At the r2SCAN+rVV10 level, PhSH adsorbed on Mo(110), with half a layer of O in threefold hollows (2×1) (coverage 0.89 per nm², intact) shows a shortest S_ads–Mo_surf bond distance of 2.63 Å, a maximum change in S–C bond length upon adsorption of 0.020 Å and a maximum change in S–H bond length upon adsorption of 0.010 Å.